First-principles data

Calculations on an aluminum dopant on an yttrium site neighboring a vacant oxygen site (Al_{Y}–Va_{O}) in cubic yttrium oxide (charge -1, spin 1/2, on the Y site with 6 O at a mean 2.28 Å, about C1 symmetry, nucleus: Y with 5 O at 2.18 to 2.34 Å, 4.12 Å from the atom with the most spin) with PBEsol on HSE06 geometries (remark: hardly checked against measurements for such a metal; the orbital term is left out, and may be large; the isotropic part lacks core polarization) yield a ⁸⁹Y isotropic hyperfine coupling constant of -70.9 MHz and a ⁸⁹Y uniaxial hyperfine constant (A∥ − a_iso)/2 of -4.94 MHz. With HSE, we obtain for an aluminum dopant on a zirconium site neighboring an yttrium dopant on a zirconium site (Al_{Zr}–Y_{Zr}) in HfZrO4 (HZO) (Pc, monoclinic) (polar orthorhombic phase, Hf and Zr in alternate (001) planes, charge -1, spin 1/2, about C1 symmetry, nucleus: Y with 8 O at 2.14 to 3.04 Å, part of the defect, 2.58 Å from the atom with the most spin) (remark: this charge is never the stable one; the isotropic part lacks core polarization) a ⁸⁹Y isotropic hyperfine coupling constant of 0.30 MHz and a ⁸⁹Y uniaxial hyperfine constant (A∥ − a_iso)/2 of -0.89 MHz. With HSE, we obtain for Y on Al's site next to Zn on Al's site in wurtzite AlN (P63mc) (charge 0, spin 1/2, about Cs symmetry, nucleus: Y with 5 N at 2.14 to 2.82 Å, part of the defect, 2.17 Å from the atom with the most spin) (remark: the isotropic part lacks core polarization) a ⁸⁹Y isotropic hyperfine coupling constant of -10.8 MHz and a ⁸⁹Y uniaxial hyperfine constant (A∥ − a_iso)/2 of -9.06 MHz. With DD-PBE0 on HSE06 geometries, we obtain for a gallium dopant on an aluminum site neighboring an yttrium dopant on an aluminum site (Ga_{Al}–Y_{Al}) in alpha-alumina (R-3c, rhombohedral) (charge -1, spin 1/2, about C1 symmetry, nucleus: Y with 6 O at 2.03 to 2.34 Å, part of the defect, 2.75 Å from the atom with the most spin) (remark: this charge is never the stable one; the isotropic part lacks core polarization) a ⁸⁹Y isotropic hyperfine coupling constant of -19.1 MHz and a ⁸⁹Y uniaxial hyperfine constant (A∥ − a_iso)/2 of -2.04 MHz.